Calculated properties

PBE+D3(BJ) gives Sb substituting for Se in In4Te2SeS (P3m1) (substituted fraction x = 1/4) (remark: doubtful) a total spin moment ms of the cell of 0.179 Bohr magnetons and a largest on-site spin moment of 0.027 Bohr magnetons.

PBE gives sulvanite-type Cu3NbSe4 a harmonic mean of the directional hole effective masses of 0.645 m_0 and a frequency of the highest optical mode at Γ in the computed cell of 305.0 1/cm.

PBE predicts that HgZnSeTe (Pmm2) has a cell parameter a of 4.333 Å, a lattice constant b of 4.401 Å and a length of lattice vector c of 6.255 Å.

HSE06@PBE gives the (100) surface of alpha-cristobalite-like CO2 (P41212) (6.1 Å film) an EA of 3.66 eV.